Simulation summary

Rb2Tl2HgMn5Te8 (P21212, no. 18) by r2SCAN+rVV10 => maximum local magnetic moment 4.29 μ_B, μ0M 0.00 T, energy by which FM order is favored over the best competing order -228 meV per magnetic atom
MgBe2Al2N4 (P-3m1, no. 164) by GW (G0W0@r2SCAN) => theoretical band gap 4.81 eV
RbTlAl2O4 (Pbca) by r2SCAN meta-GGA => modulus of rigidity 41 GPa, Young's modulus of elasticity 106 GPa
HfZr2B6 (R-3m, no. 166), spin-orbit: if heavy by the Boltzmann equation for a metal (r2SCAN, scaled by Ziman's formula, with PBEsol's spin-orbit correction) => resistivity due to phonon scattering at 77 K, calculated with Ziman's formula 0.33 uOhm cm
Ga2Ti2O7 (C2/m), (20-1) surface by r2SCAN meta-GGA => surface energy γ 0.84 J/m2
Sb2Te3 (C2/m, no. 12), temperature: 600, bands: hse06, carriers: electrons, doping: 19 by AMSET without the carriers' screening of phonons (r2SCAN's bands fitted to HSE06's, with spin-orbit coupling) => relative contribution of polar optical phonons to electron scattering in the pure crystal at 600 K 90 %, 1/τ_POP (electrons, pure crystal, 600 K) 58.9 per ps, electrical conductivity σ calculated with AMSET for 10¹⁹ cm⁻³ electron doping at 600 K 184 S/cm, AMSET-predicted Seebeck coefficient α at 600 K for 10¹⁹ cm⁻³ electron doping -313 μV/K
ScTe2 (P-3m1, no. 164) by r2SCAN+rVV10 => net magnetization 0.00 μB/atom
MgNiO2(10-14) surface (R-3m, no. 166) by r2SCAN meta-GGA => VBM depth below vacuum 4.59 eV